First-principles data

| formula | space group | theory | result |
|---|---|---|---|
| Br4CrK2 | P4/mmm, no. 123 | r2SCAN+U+rVV10 | occupation n_3p per K atom 6.0; centre of gravity of the occupied K 3p states with respect to the top of the valence band -12.34 eV; occupation n_3d per Cr atom 4.7; centre of gravity of the occupied Cr 3d states with respect to the top of the valence band -0.95 eV; occupation n_4p per Br atom 5.6; centre of gravity of the occupied Br 4p states with respect to the top of the valence band -1.73 eV |
| HgH2S | C2/m | r2SCAN+rVV10 | occupation n_5d per Hg atom 10; centre of gravity of the occupied Hg 5d states with respect to the top of the valence band -5.62 eV; occupation n_1s per H atom 0.6; centre of gravity of the occupied H 1s states with respect to the top of the valence band -6.07 eV; occupation n_3p per S atom 4.5; centre of gravity of the occupied S 3p states with respect to the top of the valence band -3.68 eV |